{"formula": "amorphous InGaZnO4 cooled from the melt at 270 K/ps", "case": "In atom (with a share of the trapped electrons; neighbours O at 2.22, 2.32 and 2.34 Å; nearest metal Zn at 2.77 Å; 4.44 Å from the defect) at interstitial H (charge -1; as a hydroxyl; nearest metals Ga at 2.4 Å, In at 2.5 Å, Zn at 2.5 Å, In at 2.8 Å and In at 2.8 Å)", "xc": "r²SCAN ΔSCF", "remark": "not checked against measurements; a learned potential made the glass; metals trap two of the electrons, and in HSE06 such forms are almost never as stable as charge +1; includes a lasting rearrangement of the glass; without the cell's charged background, about 0.2 eV higher per unit of positive charge", "ΔBE(In 3d) relative to the In mean in the defect-free film [eV]": -0.18}